Calculated properties

formula & space group & case & method & remark & result \\
\hline
bare rutile GeO$_2$(110) & - & ordered monolayer of the carboxylic acid C13H26O2 (R-COOH → RCOO* + H*, R = dodecyl, H* on a surface anion) & r²SCAN+rVV10 on rev-vdW-DF2 geometries & not checked against measurements; sensitive to the slab's thickness; a small difference, which magnifies errors; at one density or more, protons moved, so the layer isn't quite the equation's product & reaction energy per additional molecule as coverage goes from 3.74 to 4.20 nm⁻² (negative if favourable) -1.3 eV \\
reaction Hf(N(CH3)2)2(NH3)(Cp)* → Hf(N(CH3)2)(NH3)(Cp)* + N(CH3)2* on Hf/N-terminated HfN(100) & - & - & harmonic transition-state theory on RPBE//rev-vdW-DF2 & the barrier may be too low, as DFT didn't follow the whole path & log10(k$_1$/s⁻¹), forward step, T = 200 °C 6.0; log10(k$_1$/s⁻¹), forward step, T = 300 °C 7.2; log10(k$_1$/s⁻¹), forward step, T = 400 °C 8.1; log10(k$_{rev}$/s⁻¹) at 300 °C, per site at unit coverages -0.4 \\
CH$_4$(ads) → CH$_3$(ads) + H(ads) on Al-terminated D023-ZrAl$_3$(110) & - & - & harmonic transition-state theory on rev-vdW-DF2 & this method missed its lab check on barriers & log10(k$_1$/s⁻¹), forward step, T = 200 °C -2.5; log10(k$_1$/s⁻¹), forward step, T = 300 °C -0.2; log10(k$_1$/s⁻¹), forward step, T = 400 °C 1.4; log10(k$_{rev}$/s⁻¹) at 300 °C, per site at unit coverages 2.1; log10 of the reactive sticking probability at 300 °C -11.5 \\
bare Si(111) reconstructed 2×2 with adatoms and rest atoms & - & surface Si atom (bonded to H and 3 Si; 1.2 Å below the adsorbate-free surface's top heavy atom) beside reacted HF (split into F (on Si) and H (on Si)), adsorption density 0.65 nm⁻² & r²SCAN ΔSCF on r²SCAN+rVV10 geometries & the real surface's full reconstruction is left out; other products may be lower & BE(Si 2p3/2) relative to E$_{vac}$ of the surface prior to adsorption (single-line experimental calibration) 104.12 eV; XPS chemical shift of Si 2p3/2 from the substrate component 0.04 eV; initial-state component of the Si 2p3/2 binding energy shift with respect to the substrate line -0.19 eV; final-state (screening) contribution to the Si 2p3/2 binding energy shift from the substrate line 0.23 eV \\
wurtzite AlN & P6$_3$mc & Hf$_{Al}$-H$_{i}$, charge -1, spin 1/2, about C1 symmetry, nucleus: Hf with 1 H at 1.86 Å and 4 N at 2.03 to 2.15 Å, part of the defect and with the most spin & r²SCAN on HSE06 geometries & - & site spin magnetisation (Voronoi-cell integration) 0.303 electrons \\
gas-phase H$_2$O⁺ formation via e⁻ + ZrF$_4$(OH$_2$) → ZrF$_4$ + H$_2$O⁺ + 2e⁻ & - & - & CCSD(T)//ωB97X-D3(BJ) & not checked against measurements & E$_{th}$ (thermochemical, 0 K) 13.25 eV \\
BBr$_3$ + SiH$_2$I$_2$ → BBr$_2$I + SiH$_2$BrI (gas-phase ligand exchange) & - & - & transition-state theory with Eckart tunneling on ωB97M-V//ωB97X-D3(BJ) & not checked against measurements & log10 of the bimolecular rate constant in cm³/(molecule·s) at 100 °C (high-pressure limit) -31.3; log10 of the bimolecular rate constant in cm³/(molecule·s) at 200 °C (high-pressure limit) -27.9; log10 of the bimolecular rate constant in cm³/(molecule·s) at 300 °C (high-pressure limit) -25.7; log10 of the bimolecular rate constant in cm³/(molecule·s) at 400 °C (high-pressure limit) -24.1 \\
bilayer of GaSe-type GaInS2 (S-In-Ga-S from the bottom) on ZrS2 in AbC BaaB stacking & - & site order bottom to top, uppercase = anion, coherently strained layers & rev-vdW-DF2 & not checked against measurements & calculated band gap E$_g$ 1.11 eV \\
C$_2$H$_6$ on the Al-terminated (100) surface of NiAl & - & - & detailed balance with unit sticking on rev-vdW-DF2 & this method missed its lab check on binding energies & log10(k$_{des}$/s⁻¹) at 200 °C 11.9; log10(k$_{des}$/s⁻¹) at 300 °C 12.0; log10(k$_{des}$/s⁻¹) at 400 °C 12.1 \\
gaseous Cr(tBu-dad)2 & - & from the crystal with space group P-1, 4 formula units per primitive cell & r²SCAN on an unrelaxed geometry taken from a crystal & - & energy gap E(S = 0) − E(S = 1) 119 kJ/mol; energy gap E(S = 2) − E(S = 1) 144 kJ/mol \\
the aqueous oxidation of the Ge-Ge bond of Ge(OH)3-GeH3 (a cluster model of germanium) by H2O2 with HCl & - & 3 further explicit waters, etchant at 1 mol/L, its parts already together, multistep oxidation & r²SCAN-D4/SMD//B3LYP-D4 & this method missed its lab check; the change with temperature is unreliable; a lower path may exist; ωB97M-V's barriers for Ge and SiGe are far above those from measured etch rates & log10 of the Eyring rate constant per bond (s⁻¹) at 80 °C and 1 M preassociated etchant -0.1 \\
monoclinic Ga$_2$O$_3$ & - & Pt$_{Ga}$ defect, charge -1, on the Ga site with 6 O at 1.94 to 2.07 Å, atom: Pt with 5 O at 2.02 to 2.61 Å, part of the defect & r2SCAN & - & Pt Bader charge q (ground state) 0.87 e \\
wurtzite-type GaN with magnesium substituted on 12.5% and tin on 12.5% of the cation sites & - & unstressed single-domain crystal, disorder represented by a single Ga$_{36}$Mg$_6$Sn$_6$N$_{48}$ quasirandom cell & r2SCAN & the same calculation in r2SCAN+rVV10 missed its lab check & piezoelectric charge coefficient (d33) 4.1 pm/V; piezoelectric charge coefficient (d31) -1.9 pm/V; piezoelectric charge coefficient (d15) -3.6 pm/V; effective thin-film piezoelectric constant d33,f, clamped in plane, along c 3.00 pm/V \\
InP & F$\bar{4}$3m & ordered alloy with Ge substituting for 1 of 8 In atoms, F$\bar{4}$3m In$_7$GeP$_8$ simulation cell, zero net charge & r2SCAN & good to about 1 Å³ & volume change per Ge atom relative to the pure host -5.1 Å3 \\
low quartz (SiO$_2$) & - & Mg$_{Si}$-K$_{i}$, charge 0, spin 1/2, about C1 symmetry, nucleus: O with 1 Si at 1.61 Å, 1 Mg at 2.03 Å and 1 K at 2.43 Å, 2.37 Å from the atom with the most spin & r²SCAN on HSE06 geometries & HSE06, which gave the structure, may spread the hole too far & e²qQ/h for ¹⁷O -6.03 MHz; site spin magnetisation (Voronoi-cell integration) 0.360 electrons \\
wurtzite-type GaN with beryllium substituted on 25% and silicon on 25% of the cation sites & - & zero stress, one Ga$_{24}$Be$_{12}$Si$_{12}$N$_{48}$ special quasirandom structure (SQS) & r²SCAN+rVV10 & - & average bond length l$_{av}$ of N 1.832 Å \\
reaction Rh(CH2CHCH2)(CO)2* → Rh(CO)2* + CH2CHCH2* on Si-terminated MnP-type RhSi(011) (axes b < a < c) precovered with 20.2 Rh per nm² & - & in-plane cell area 1.58 nm² & harmonic transition-state theory on optB88-vdW//rev-vdW-DF2 & the same calculation in rev-vdW-DF2 missed its lab check on clean surfaces' barriers; an adsorbed state may be short-lived; it may split as it lands; the surface itself rearranges; may be too fast, as any rise to the separated fragments isn't counted & log10(k$_1$/s⁻¹), forward step, T = 200 °C 12.3; log10(k$_1$/s⁻¹), forward step, T = 300 °C 12.6; log10(k$_1$/s⁻¹), forward step, T = 400 °C 12.9 \\
thermal ALD of MoSi2 on Si-terminated hexagonal MoSi2(10-11) from Mo(N(CH3)2)4, then SiHCl3, then H2 & - & doses: 10 Pa for 2 s then 100 Pa for 10 s then 100 Pa for 10 s, with 5 s purges & a mean-field microkinetic model on r²SCAN+rVV10//rev-vdW-DF2 (worse than guessing on published processes) & this model missed its lab check; growth from the precursor alone may be false; the model has no sink for the precursor's carbon, so any that stays limits growth; saturation is unsure, as dense layers rebuild the surface; unlimited, CVD-like growth from an endless supply of gas, off the film's composition & net Mo deposition per ALD cycle at 300 °C 79000 atoms/nm²; net Si deposition per ALD cycle at 300 °C 1.2 atoms/nm² \\
Ta substitution for Ti at the (113) TB of C54 TiSi$_2$ & - & one solute atom per 0.72 nm², substituted for Ti lying 0.5 Å from the boundary plane, a and c taken as the shortest and longest axes & r2SCAN & not checked against measurements & energy change on moving the solute from a substitutional site in bulk TiSi$_2$ to the segregation site 0.19 eV \\
1,3-cyclohexadiene adsorbed on Pt(111) & - & chd: 1,3-cyclohexadiene & rev-vdW-DF2 & this method missed its lab check on binding energies & ΔG of adsorption at 200 °C and a pressure of 10 Pa, harmonic adsorbate model -1.00 eV; ΔG of adsorption at 300 °C and a pressure of 10 Pa, harmonic adsorbate model -0.71 eV; ΔG of adsorption at 400 °C and a pressure of 10 Pa, harmonic adsorbate model -0.41 eV \\
cubic ordered Ga$_{0.75}$Al$_{0.25}$P & P$\bar{4}$3m & Zr$_{Al}$ defect, alloy with an ordered atomic arrangement & DD-RSH-CAM & less sure for a partly filled d or f shell; this method missed its lab check & E(+/0) - E$_{VBM}$ 1.53 eV; donor ionization energy (+/0) 0.85 eV; acceptor ionization energy (0/-) 2.18 eV; E$_{CBM}$ - E(0/-) 0.19 eV \\
bare Cu(100) surface & - & ordered monolayer of the alkyne C8H6 (R-C≡CH → RCC* + ½ H2, R = phenyl), 3.94 molecules/nm², 2 per cell & optB88-vdW on rev-vdW-DF2 geometries & this kind of calculation missed its lab check; such changes were mostly too negative; noisy by about 0.05 eV & change in work function after coating (Δφ) -1.32 eV \\
In-site-doped InGaZnO$_4$ (R3m, Nb/(Nb + In) = 6.25 at.%, N_Nb = 7.7×10²⁰ cm⁻³) & - & layered crystal, Ga and Zn never sharing a layer, neutral dopant supercell, cell not relaxed after doping (undoped r2SCAN lattice), 3m site, no spin-orbit & TASK on r²SCAN geometries & not checked against measurements; another form is close in energy, and other methods may prefer it; dopant states pin the Fermi level, so the carrier count is an estimate & centroid of the lowest minority-spin Nb d-derived conduction-band level above the VBM 4.31 eV; bottom of the lowest Nb d level in the minority-spin channel of the conduction band, relative to the valence band maximum 4.26 eV; upper edge of the lowest minority-spin Nb d band in the conduction band, above the VBM 4.39 eV; filling fraction of the lowest-lying minority-spin Nb d state in the conduction band 0.0 %; fraction on Nb of the lowest Nb d level in the minority-spin conduction band 71 % \\
hydroxylated monoclinic HfO2(001), with 7.6 bridging OH per nm², after adding 7.6 HF per nm² & - & one impact of a neutral 25 eV Ar atom, along the normal, straight-in line passing 1.80 Å from H (z = +0.1 Å) and 0.96 Å from F (z = −0.9 Å), z from the top, slab at 0 K, when the projectile feels its largest force & r²SCAN+rVV10 on r²SCAN geometries & not checked against measurements; one trajectory, not a mean & potential energy U, with U = 0 for the slab at rest and the projectile infinitely far away 8.91 eV \\
bare rutile SnO$_2$(110) & - & ordered monolayer of the carboxylic acid C12H25NO2 (R-COOH → RCOO* + H*, R = 11-aminoundecyl, H* on a surface anion), 4.66 molecules/nm², 2 per cell & r²SCAN+rVV10 on rev-vdW-DF2 geometries & this kind of calculation missed its lab check; sensitive to the slab's thickness; such changes were mostly too negative; not every molecule is bonded to the surface; protons moved, so the layer isn't quite the equation's product & Φ$_{coated}$ − Φ$_{uncoated}$ (step in E$_{vac}$ at zero band bending) -3.32 eV \\
β-Si3N4 & P63/m & Rh on Si's site, charge 0, spin 1/2, about Cs symmetry, nucleus: Si with 4 N at 1.71 to 1.72 Å, 3.11 Å from the atom with the most spin & HSE06 & the isotropic part lacks core polarization & smallest-magnitude principal value of the ²⁹Si hyperfine tensor -8.11 MHz; middle principal silicon-29 HFC value by magnitude -8.39 MHz; ²⁹Si HF tensor principal value A$_{ii}$ (largest in magnitude) -13.5 MHz \\
Si$_3$H$_8$* → SiH$_3$SiH$_2$SiH$_2$* + H* step on a CoSi(100) slab with Co/Si termination and 1.3 iPr-amd per nm² already adsorbed & - & 1.56 nm² cell, iPr-amd: N,N'-diisopropylacetamidinate & harmonic transition-state theory on r²SCAN+rVV10//rev-vdW-DF2 & the same calculation in rev-vdW-DF2 missed its lab check on clean surfaces' barriers; an adsorbate has partly split; an adsorbed state may be short-lived; it may split as it lands; no saddle, as the path falls straight to the products; the slab's lower magnetic state isn't used & log10(k$_1$/s⁻¹), forward step, T = 200 °C 9.5; log10(k$_1$/s⁻¹), forward step, T = 300 °C 10.1; log10(k$_1$/s⁻¹), forward step, T = 400 °C 10.6 \\
La–Sc co-doped polar o-phase ZrO$_2$ (Pca2_1) with La on 3.12% and Sc on 3.12% of cation sites, compensated by vacancies on 1.56% of O sites & - & fully relaxed, one Zr$_{30}$LaScO$_{63}$ SQS, uniform shift-across (SA) switching path through Pbcm, O passing through the cation planes & PBEsol & the same calculation in r2SCAN+rVV10 missed its lab check; real films switch at far lower fields & E$_c$,int from the path's maximum slope, forward direction 14.6 MV/cm; theoretical intrinsic coercivity from the steepest slope of the polarization-reversal path, backward 14.7 MV/cm \\
bare GaAs(110) & - & N atom (bonded to 2 C and Ti, and to Ga of the surface; one of 2 alike) of intact adsorbed Ti(NMe2)4, coverage 0.74 per nm² & HSE06 ΔSCF on r²SCAN+rVV10 geometries & its lab check passed, but had no case like this & BE(N 1s) relative to E$_{vac}$ of the surface prior to adsorption (single-line experimental calibration) 403.68 eV \\
SiH$_3$SiH$_2$SiH$_2$ on Si-terminated CoSi$_2$(111) pre-covered with 3.4 EtCp nm⁻² & - & in-plane cell area 1.49 nm² & RPBE//rev-vdW-DF2 & the same calculation in rev-vdW-DF2 missed its lab check on clean surfaces; a pose with a barely broken bond is lower; an adsorbed state may be short-lived; the layer has a lower arrangement that the search missed; the clean surface was searched harder than the layer; the clean surface's cell may differ in width & change in adsorbate binding energy from the clean surface (positive = weakened, negative = strengthened) 1.68 eV \\
the second intermediate in the aqueous cleavage of the Si-Si bond of SiH3-SiH3 (a cluster model of silicon) by NH2O⁻ & - & 3 further explicit waters, etchant at 1 mol/L, associative path; at this point: with the bond broken and a new group on the center & ωB97M-V/SMD//B3LYP-D4 & - & partial charge on the central Si from IAO population analysis 0.98 e; charge of the departing Si atom in the intrinsic atomic orbital basis -0.32 e \\
amorphous Ga-Zn mixed oxide with a molar Ga-to-Zn ratio of 1:1 & - & Ga atom (bonded to 4 O; 3.32 Å from the defect) at an O vacancy (charge +2; the missing O was bonded to 2 Ga and 1 Zn; nearest metals Zn at 1.6 Å, Ga at 2.2 Å, Ga at 2.6 Å, Zn at 3.2 Å and Ga at 3.3 Å) & r2SCAN & such values missed their lab check; a learned potential made the glass; includes a lasting rearrangement of the glass & ⁷¹Ga QCC (C_Q) -15.0 MHz; η (EFG) 0.86 \\